| formula | case | functional | remark | result |
|---|---|---|---|---|
| amorphous SiO2 with 4.1 F atoms/nm² | surface Si atom (bonded to F and 3 O, and to N of the adsorbate; 0.9 Å below the adsorbate-free surface's top heavy atom) beside intact adsorbed NMe3, surface concentration Γ = 0.69 nm⁻² | r²SCAN ΔSCF on r²SCAN+rVV10 geometries | its lab check passed, but had no case like this; one small patch, and a learned potential made the glass; the surface is metastable, as it has a lower form | E_B(Si 2p3/2) (adsorbate-free surface E_vac = 0, calibrated to one experimental line) 109.62 eV; Si 2p3/2 binding energy shift relative to the substrate peak 0.11 eV; initial-state component of the Si 2p3/2 binding energy shift with respect to the substrate line 0.21 eV; final-state term of ΔE_B(Si 2p3/2) relative to the substrate peak -0.10 eV |
| Si(111)-2×2 with adatoms plus rest atoms, clean | surface Si atom (bonded to 4 Si, and to Cl of the adsorbate; 0.1 Å above the adsorbate-free surface's top heavy atom) beside intact adsorbed HfCl4, surface concentration Γ = 0.65 nm⁻² | HSE06 ΔSCF on r²SCAN+rVV10 geometries | its lab check passed, but had no case like this; the real surface's full reconstruction is left out; partly dissociated, with a bond stretched by over 18%; at best metastable, as a reacted form is lower | E_B(Si 2p3/2) (adsorbate-free surface E_vac = 0, calibrated to one experimental line) 105.18 eV; Si 2p3/2 binding energy shift relative to the substrate peak 1.08 eV |
| (100)-oriented Si0.5Ge0.5 with a bare surface (tilted dimers, p(2×2) superstructure) | surface Si atom (bonded to 2 Si and Ge, and to O of the adsorbate; 0.6 Å below the adsorbate-free surface's top heavy atom) beside intact adsorbed acetylacetone (enol), surface concentration Γ = 0.82 nm⁻² | PBEsol ΔSCF on r²SCAN+rVV10 geometries | one random arrangement of the alloy | E_B(Si 2p3/2) (adsorbate-free surface E_vac = 0, calibrated to one experimental line) 104.87 eV; Si 2p3/2 binding energy shift relative to the substrate peak 0.58 eV |
| NH2- and NH-covered beta-phase Si3N4(0001) (6.0 and 6.0 per nm², respectively) | Si atom (in Cl5H5HfN3Si2; bonded to 2 N, 2 Cl and Si) of the adsorbed product of the step Hf-N-H* + Si2Cl6 → Hf-N-Si(SiCl3)Cl2* + HCl (earlier: HfCl4 binds at N-H and loses Cl as HCl, then NH3 replaces the grafted group's Cl with NH2, releasing HCl (three times); SiCl3 = trichlorosilyl), surface concentration Γ = 0.67 nm⁻² | PBEsol ΔSCF on r²SCAN+rVV10 geometries | its lab check passed, but had no case like this; the product may have lower forms | E_B(Si 2p3/2) (adsorbate-free surface E_vac = 0, calibrated to one experimental line) 104.83 eV; Si 2p3/2 binding energy shift relative to the substrate peak 0.28 eV |
| bare TiN(100) | Si atom (in C4H13N2Si; bonded to H and 2 N, and to Ti of the surface) of the adsorbed product of the step SiH(NMe2)3 → SiH(NMe2)2* + NMe2*, coverage 0.86 per nm² | RPBE ΔSCF on r²SCAN+rVV10 geometries | its lab check passed, but had no case like this; the program warned about the relaxation's electronic state; the product may have lower forms; the hole is probably overscreened in this small cell | Si 2p3/2 core-level binding energy (CLBE, Fermi-level reference, aligned to one measured peak) 100.24 eV |
| bare CoSi2(111) slab whose topmost trilayer is Si–Co–Si | surface Si atom (bonded to 3 Co and 3 Si, and to O of the adsorbate; 0.1 Å below the adsorbate-free surface's top heavy atom; one of 3 alike) beside intact adsorbed Ti(OMe)4, surface concentration Γ = 0.91 nm⁻² | RPBE ΔSCF on r²SCAN+rVV10 geometries | its lab check passed, but had no case like this | Si 2p3/2 core-level binding energy (CLBE, Fermi-level reference, aligned to one measured peak) 99.79 eV; Si 2p3/2 binding energy shift relative to the substrate peak 0.29 eV |
| pristine Pt(111) | Si atom (in SiH2; bonded to 2 H, and to 2 Pt of the surface) of the adsorbed product of the step SiH2Cl* → SiH2* + Cl* (earlier: SiH2Cl2 dissociates at its bond to Cl), surface concentration Γ = 0.94 nm⁻² | RPBE ΔSCF on r²SCAN+rVV10 geometries | its lab check passed, but had no case like this; the program warned about the relaxation's electronic state; the product may have lower forms | Si 2p3/2 core-level binding energy (CLBE, Fermi-level reference, aligned to one measured peak) 99.38 eV |
| monoclinic ZrO2(-111) hydroxylated to 4.5 bridged OH groups/nm² | Si atom (bonded to 3 H and N, and to 2 O of the surface) of intact adsorbed trisilylamine, surface concentration Γ = 0.75 nm⁻² | r²SCAN ΔSCF on r²SCAN+rVV10 geometries | its lab check passed, but had no case like this | E_B(Si 2p3/2) (adsorbate-free surface E_vac = 0, calibrated to one experimental line) 105.55 eV |